First-principles data

When Y3ZnIn2 (P-3m1, no. 164) is calculated with DFT (r2SCAN), the H2 mass uptake (step 1) is 0.36 %.
When Sc2NiSi (P21/m) is calculated with DFT (r2SCAN), the H2 mass uptake (step 1) is 0.25 %.